The Si_i defect in beta-Si3N4 (No. 176) (charge -1, Cs symmetry, atom: the defect's Si, with 1 N and 2 Si as neighbours) was studied in HSE06 at r2SCAN's lattice, where its Einstein frequency along the stiffest axis (all other atoms fixed) equals 412 cm-1.

C on O's site in α-quartz SiO2 (P3221) (charge -1, C1 symmetry, atom: the defect's C, with 2 Si as neighbours) was studied in r²SCAN, where its Einstein frequency along the stiffest axis (all other atoms fixed) equals 1039 cm-1, its single-atom vibrational frequency along the axis of intermediate stiffness with all other atoms frozen equals 523 cm-1 and its ν̃_E (softest axis, all other atoms fixed) equals 332 cm-1.

F_i–Pt_Si in c-Si (charge +1, Cs but nearly C3v symmetry, atom: the defect's F, with 1 Si as neighbours) was studied in r²SCAN (remark: further local modes may be missing), where its Einstein frequency along the stiffest axis (all other atoms fixed) equals 636 cm-1, its single-atom vibrational frequency along the axis of intermediate stiffness with all other atoms frozen equals 127 cm-1 and its ν̃_E (softest axis, all other atoms fixed) equals 125 cm-1.

Within PBEsol at r2SCAN's lattice, Al on Si's site in Si2N2O (Cmc21) (charge -1, C1 symmetry, atom: the defect's Al, with 1 O and 3 N as neighbours) is found to have an Einstein frequency along the stiffest axis (all other atoms fixed) of 558 cm-1.

Within r²SCAN, a vacancy of O next to interstitial H in wurtzite ZnO (P63mc) (charge +1, C3v symmetry, atom: the defect's H, with 3 Zn as neighbours) (remark: the H fills the vacancy) is found to have an Einstein frequency along the stiffest axis (all other atoms fixed) of 882 cm-1, a single-atom vibrational frequency along the axis of intermediate stiffness with all other atoms frozen of 868 cm-1 and a ν̃_E (softest axis, all other atoms fixed) of 688 cm-1.

Within r²SCAN, the Si_Ga defect in zinc-blende GaAs (charge +1, Td symmetry, atom: the defect's Si, with 4 As as neighbours) is found to have an Einstein frequency along the stiffest axis (all other atoms fixed) of 343 cm-1, a single-atom vibrational frequency along the axis of intermediate stiffness with all other atoms frozen of 343 cm-1 and a ν̃_E (softest axis, all other atoms fixed) of 343 cm-1.

Within r²SCAN, the N_i defect in β-Ga2O3 (No. 12) (charge +2, C1 symmetry, atom: the defect's N, with 2 O and 1 Ga as neighbours) is found to have an Einstein frequency along the stiffest axis (all other atoms fixed) of 1039 cm-1, a single-atom vibrational frequency along the axis of intermediate stiffness with all other atoms frozen of 783 cm-1 and a ν̃_E (softest axis, all other atoms fixed) of 301 cm-1.

Within r²SCAN, the H_i defect in monoclinic HfO2 (No. 14) (charge +1, C1 symmetry, atom: the defect's H, with 1 O and 1 Hf as neighbours) is found to have an Einstein frequency along the stiffest axis (all other atoms fixed) of 3387 cm-1, a single-atom vibrational frequency along the axis of intermediate stiffness with all other atoms frozen of 923 cm-1 and a ν̃_E (softest axis, all other atoms fixed) of 751 cm-1.

Within RPBE at r2SCAN's lattice, the F_C defect in 4H-SiC (4H polytype, charge -1, Cs symmetry, atom: the defect's F, with 1 Si as neighbours) is found to have an Einstein frequency along the stiffest axis (all other atoms fixed) of 544 cm-1.

Within r²SCAN, H_i–H_i in zircon-type HfSiO4 (charge 0, C2 symmetry, atom: the other of the defect's two H, with 1 H and 1 Hf as neighbours) is found to have an Einstein frequency along the stiffest axis (all other atoms fixed) of 3186 cm-1, a single-atom vibrational frequency along the axis of intermediate stiffness with all other atoms frozen of 1014 cm-1 and a ν̃_E (softest axis, all other atoms fixed) of 828 cm-1.

Within r²SCAN, H_i–H_i in ordered Hf0.5Zr0.5O2 (No. 7) (polar orthorhombic phase, Hf and Zr in alternate (001) planes, charge 0, C1 symmetry, atom: the other of the defect's two H, with 1 H, 1 Zr and 2 Hf as neighbours) is found to have an Einstein frequency along the stiffest axis (all other atoms fixed) of 3073 cm-1, a single-atom vibrational frequency along the axis of intermediate stiffness with all other atoms frozen of 1100 cm-1 and a ν̃_E (softest axis, all other atoms fixed) of 679 cm-1.

C_i–Si_C in diamond (C) (charge -2, Cs symmetry, atom: the defect's C, with 3 C as neighbours) was studied in r²SCAN, where its Einstein frequency along the stiffest axis (all other atoms fixed) equals 1518 cm-1, its single-atom vibrational frequency along the axis of intermediate stiffness with all other atoms frozen equals 1352 cm-1 and its ν̃_E (softest axis, all other atoms fixed) equals 379 cm-1.

Si_Zr–F_O in monoclinic ZrO2 (charge -1, at a 4-fold site of O, C1 symmetry, atom: the defect's F, with 3 Zr, 3 O and 1 Si as neighbours) was studied in r²SCAN, where its Einstein frequency along the stiffest axis (all other atoms fixed) equals 376 cm-1, its single-atom vibrational frequency along the axis of intermediate stiffness with all other atoms frozen equals 351 cm-1 and its ν̃_E (softest axis, all other atoms fixed) equals 311 cm-1.

Within r²SCAN, Si_Ga–Fe_Ga in hexagonal GaN (charge +1, C1 symmetry, atom: the defect's Si, with 4 N as neighbours) is found to have an Einstein frequency along the stiffest axis (all other atoms fixed) of 543 cm-1, a single-atom vibrational frequency along the axis of intermediate stiffness with all other atoms frozen of 538 cm-1 and a ν̃_E (softest axis, all other atoms fixed) of 527 cm-1.

The N_O defect in anatase (TiO2) (charge -1, C2v symmetry, atom: the defect's N, with 3 Ti as neighbours) was studied in r²SCAN, where its Einstein frequency along the stiffest axis (all other atoms fixed) equals 802 cm-1, its single-atom vibrational frequency along the axis of intermediate stiffness with all other atoms frozen equals 591 cm-1 and its ν̃_E (softest axis, all other atoms fixed) equals 300 cm-1.

Within HSE06 at r2SCAN's lattice, Vac_Al–O_N in wurtzite AlN (charge -2, Cs symmetry, atom: the defect's O, with 3 Al as neighbours) is found to have an Einstein frequency along the stiffest axis (all other atoms fixed) of 625 cm-1.

F_O–B_Mg in MgO (No. 225) (charge +1, Cs symmetry, atom: the defect's B, with 3 O and 3 Mg as neighbours) was studied in r²SCAN, where its Einstein frequency along the stiffest axis (all other atoms fixed) equals 708 cm-1, its single-atom vibrational frequency along the axis of intermediate stiffness with all other atoms frozen equals 661 cm-1 and its ν̃_E (softest axis, all other atoms fixed) equals 640 cm-1.

Within PBEsol at r2SCAN's lattice, Sr_La–Si_Al in rhombohedral LaAlO3 (charge 0, C1 symmetry, atom: the defect's Si, with 6 O as neighbours) is found to have an Einstein frequency along the stiffest axis (all other atoms fixed) of 481 cm-1.

Within r²SCAN, F_O–C_Al in corundum (Al2O3) (charge +2, C1 symmetry, atom: the defect's C, with 3 O as neighbours) is found to have an Einstein frequency along the stiffest axis (all other atoms fixed) of 1242 cm-1, a single-atom vibrational frequency along the axis of intermediate stiffness with all other atoms frozen of 1220 cm-1 and a ν̃_E (softest axis, all other atoms fixed) of 729 cm-1.

C_O–Al_In in bixbyite In2O3 (charge +2, C1 symmetry, atom: the defect's C, with 2 O and 1 Al as neighbours) was studied in r²SCAN (remark: the structure may be metastable in r2SCAN), where its Einstein frequency along the stiffest axis (all other atoms fixed) equals 1166 cm-1, its single-atom vibrational frequency along the axis of intermediate stiffness with all other atoms frozen equals 1142 cm-1 and its ν̃_E (softest axis, all other atoms fixed) equals 439 cm-1.

Within r²SCAN, interstitial H next to interstitial H in diamond-cubic Ge (Fd-3m) (at the measured lattice, charge 0, Cs symmetry, atom: the other of the defect's two H, with 1 H as neighbours) (remark: the cell may be too small) is found to have an Einstein frequency along the stiffest axis (all other atoms fixed) of 2902 cm-1, a single-atom vibrational frequency along the axis of intermediate stiffness with all other atoms frozen of 566 cm-1 and a ν̃_E (softest axis, all other atoms fixed) of 444 cm-1.